Simulation summary

Au₃Na₂RbAs₂ in R-3m by r2SCAN+rVV10 -> vibrational free energy at 50 K 18 meV atom⁻¹, vibrational free energy at 100 K 10 meV atom⁻¹, vibrational free energy at 200 K -20 meV atom⁻¹, vibrational free energy at 298 K -62 meV atom⁻¹, vibrational free energy at 600 K -236 meV atom⁻¹, vibrational free energy at 1000 K -525 meV atom⁻¹